Calculated properties

tetragonal ZrNbCu₂Si₄ (P4mm), neutral Si-on-Cu antisite (Si_{Cu}), 32-atom simulation cell; HSE06; D(E) averaged from about 0.4 eV below to about 0.4 eV above E_F 0.206 states/eV per atom
Zr3TiWSi3 (P-6c2); LDA; D(E) averaged from about 0.4 eV below to about 0.4 eV above E_F 0.623 states/eV per atom
SnTiS2Se2 (P-1); OFR2; D(E) averaged from about 0.4 eV below to about 0.4 eV above E_F 0.233 states/eV per atom
monoclinic MgLa₂Y (C2/m), neutral La vacancy (V_{La}) (13-fold site), 32-atom simulation cell; PBEsol; D(E) averaged from about 0.4 eV below to about 0.4 eV above E_F 1.250 states/eV per atom